Calculated properties

LiScZrO$_4$ (Pmc2$_1$, no. 26) / DD-r2SCANH with spin-orbit coupling / calculated band gap: 6.78 eV
MnTiO$_3$ (Pnma, no. 62) / r2SCAN+U / lesser of the donor's d share of the valence edge and the acceptor's d share of the conduction edge: 45 %
orthorhombic Mn2B (Fddd) / r²SCAN / magnetic moment: 0.00 μB per atom
Lu$_3$BiO$_6$ (Cmc2$_1$, no. 36) / r²SCAN / volume: 13.6 Å³ per atom